Computed values

crystal; space group; system; theory; remark; result
α-Al2O3; R-3c; Cl on O's site next to interstitial O, charge +1; r2SCAN; -; "Bader charge of O (one atom 3.5 Å from the defect's centre) -1.67 e; Bader charge of Al (one atom 3.5 Å from the defect's centre) 2.49 e; Bader charge of O (one atom 3.8 Å from the defect's centre) -1.66 e; Bader charge of O (one atom 5.3 Å from the defect's centre) -1.67 e"
α-cristobalite SiO₂(101) with 4.9 Q³ silanols/nm²; -; "surface O atom (bonded to H and Si, and to Hf of the adsorbate; level with the adsorbate-free surface's top heavy atom) beside the adsorbed product of the step Hf-O-H* + AlMe3 → Hf-O-AlMe2* + CH4 (earlier: HfCl4 binds at O-H and loses Cl as HCl, then H2O replaces the grafted group's Cl with OH, releasing HCl (three times)), adsorbate coverage of 0.61 per nm²"; r2SCAN on r2SCAN+rVV10 geometries; the product may have lower forms; "Bader charge of O (ground state) -1.46 e; Bader charge of O (with the core hole, counting its charge) -0.89 e"
hydroxylated monoclinic HfO2(-111), with 2.3 terminal OH and 2.3 bridging OH per nm²; -; "surface O atom (bonded to 3 Hf, and to Mo of the adsorbate; 1.1 Å below the adsorbate-free surface's top heavy atom) beside the adsorbed product of the step O-H* + MoF6 → O-MoF5* + HF, coverage 0.76 per nm²"; r2SCAN on r2SCAN+rVV10 geometries; the product may have lower forms; "Bader charge of O (ground state) -1.23 e; Bader charge of O (with the core hole, counting its charge) -0.79 e"